First-principles data

At the r²SCAN level, a neutral O vacancy (site 2 of 2) in CuNi2GeO6 (R3) (40-atom cell) (remark: doubtful) shows a mean density of states in a window of roughly ±0.4 eV centred on E<sub>F</sub> of 0.259 states/eV per atom, a spin polarization near the Fermi level of 75.41 %, a net μ<sub>spin</sub> per cell of 8.002 μ_B and a maximum site-projected spin moment of 1.466 μ_B.